First-principles data

| Formula | Space group | Case | Theory | Theoretical band-gap energy [eV] |
|---|---|---|---|---|
| Ga4Ti2Ca (100) | I4/mmm | 10.2 Å film | HSE06 hybrid DFT | 0.00 |